{"compound": "LaInO", "space_group": "P4/nmm", "system": "neutral In-on-La antisite defect (InLa), 24 atoms per supercell, pure elements as reference", "method": "optPBE-vdW", "remark": "doubtful: it includes the strain energy of another functional's geometry", "formation energy E_f [eV]": 4.2}
{"compound": "Sr2MgPd3Ge4", "space_group": "P-4m2", "system": "neutral Mg-on-Ge antisite (site 1 of 3), 30-atom cell, from the pure elements", "method": "PBEsol", "formation energy E_f [eV]": 0.0}
{"compound": "Sr4Au2N", "space_group": "I4/mmm", "system": "neutral Au-on-Sr antisite defect (AuSr) (14-fold site), 35 atoms per supercell, pure elements as reference", "method": "PBEsol", "formation energy E_f [eV]": 0.7}
{"compound": "ordered Hf0.5Zr0.5", "space_group": "P-6m2", "system": "neutral Zr-on-Hf antisite defect (ZrHf), in-plane strain: +3% biaxial, plane: (0001), cell size: 36 atoms, μ_Hf at the Hf-rich limit", "method": "PET-OMAD-S (machine-learned potential)", "formation energy E_f [eV]": 0.0}
{"compound": "WTiO4", "space_group": "P21", "system": "neutral vacancy on the Ti sublattice (VTi), 24 atoms per supercell, pure elements as reference", "method": "PBEsol", "formation energy E_f [eV]": 4.1}
{"compound": "La3AgAl3Ge2", "space_group": "P31m", "system": "neutral Ag-on-Al antisite defect (AgAl), 27 atoms per supercell, pure elements as reference", "method": "PBEsol", "formation energy E_f [eV]": 0.1}
{"compound": "Sc2In3GaN6", "space_group": "C2/m", "system": "neutral vacancy on the N sublattice (VN) (next to 4 In and 2 Sc), 36 atoms per supercell, pure elements as reference", "method": "PBEsol", "formation energy E_f [eV]": 1.8}
{"compound": "La2PdZnO6", "space_group": "R-3", "system": "neutral Pd-on-La antisite defect (PdLa), 30 atoms per supercell, pure elements as reference", "method": "SevenNet-l3i5 (machine-learned potential)", "formation energy E_f [eV]": 9.0}
{"compound": "W4Mo3", "space_group": "C2/m", "system": "neutral vacancy on the W sublattice (VW) (site 2 of 2), supercell size: 28 atoms, chemical potential limit: Mo-rich", "method": "WC", "remark": "doubtful: it includes the strain energy of another functional's geometry", "formation energy E_f [eV]": 3.6}
{"compound": "Ca2RhPt3Si4", "space_group": "P-4m2", "system": "neutral Ca-on-Pt antisite (4-fold site), 40-atom cell, from the pure elements", "method": "r²SCAN+SOC", "remark": "doubtful: it includes the strain energy of another functional's geometry", "formation energy E_f [eV]": 3.5}
{"compound": "indium orthoarsenate (InAsO4)", "space_group": "Cmcm", "system": "neutral vacancy on the As sublattice (VAs), 36 atoms per supercell, pure elements as reference", "method": "r²SCAN+D3(BJ)", "remark": "doubtful: it includes the strain energy of another functional's geometry", "formation energy E_f [eV]": 8.9}
{"compound": "Hg2Zn2Se3Te", "space_group": "R3m", "system": "neutral vacancy on the Zn sublattice (VZn) (site 1 of 2), 32 atoms per supercell, pure elements as reference", "method": "r2SCAN", "remark": "doubtful", "formation energy E_f [eV]": 2.5}
{"compound": "SrAu2Ga2", "space_group": "P4/nmm", "system": "neutral vacancy on the Au sublattice (VAu) (4-fold site), 30 atoms per supercell, pure elements as reference", "method": "r2SCAN", "formation energy E_f [eV]": 1.1}
{"compound": "PtCu6", "space_group": "R-3m", "system": "neutral vacancy on the Cu sublattice (VCu) (site 1 of 3), supercell size: 28 atoms, chemical potential limit: Cu-rich", "method": "HSE06", "remark": "doubtful: it includes the strain energy of another functional's geometry", "formation energy E_f [eV]": 0.8}
{"compound": "Hf6MnSn2", "space_group": "P-62m", "system": "neutral vacancy on the Hf sublattice (VHf) (13-fold site), 27 atoms per supercell, pure elements as reference", "method": "OFR2", "remark": "doubtful: it includes the strain energy of another functional's geometry", "formation energy E_f [eV]": 2.3}
{"compound": "NbRuCoNi", "space_group": "Pmmm", "system": "neutral vacancy on the Co sublattice (VCo), 32 atoms per supercell, pure elements as reference", "method": "SevenNet-l3i5 (machine-learned potential)", "formation energy E_f [eV]": 1.2}